IrPtGe2Si2 (R-3m) (+2.4% biaxial strain in the (0001) plane) was studied in BLYP, where its average DOS within approximately ±0.2 eV of the Fermi level equals 0.254 states/eV per atom.
Within rev-vdW-DF2, Cu2CrSe4 (No. 5) is found to have a calculated band gap of 0.00 eV.
Within HSE06 hybrid DFT, Si4Ge3Sn (Cmm2) (remark: doubtful) is found to have an optical constant k at λ = 589 nm of 0.295.
Within DFT (PBEsol), VC (vanadium(IV) carbide) (No. 63) is found to have an average DOS within approximately ±0.2 eV of the Fermi level of 0.514 states/eV per atom and an average vF of 4.587 10⁵ m/s.
Within r2SCAN meta-GGA, AuZn2Pb (No. 123) is found to have a 589 nm reflectivity of 85.51 %, an index of refraction at 589 nm of 1.402, an optical constant k at λ = 589 nm of 5.739 and an optical constant k at λ = 193 nm of 1.806.
Within PET-OMat-S (machine-learned potential), cubic potassium chlorostannate (No. 225) (-2% biaxial strain in the (001) plane) is found to have a strain energy of 1.432 meV per atom and a mean in-plane stress (negative in compression) of -0.405 GPa.
Within r2SCAN meta-GGA, CsZnP (No. 187) (-0.8% uniaxial strain along [1-100]) is found to have a calculated band gap of 1.09 eV.
Within r2SCAN+D3(BJ), In6TeSe2S3 (P3m1) (-3% uniaxial strain along [11-20]) is found to have a calculated minimum direct band gap of 0.153 eV.
Al3N2As (No. 155) was studied in DFT-LDA, where its calculated minimum direct band gap equals 1.842 eV.
Within PET-OMAD-S (machine-learned potential), HgZnS2 (R3m) is found to have a softest optical mode frequency at q = 0 (negative if unstable) of 39.96 cm⁻¹.
Within HSE06+BSE, SrHOI (No. 12) (on the lattice of SrHOBr) is found to have a n(589 nm) with excitonic effects of 2.065.
Within optB86b-vdW, Zn2HgS2Te (No. 119) is found to have a calculated band gap of 0.34 eV.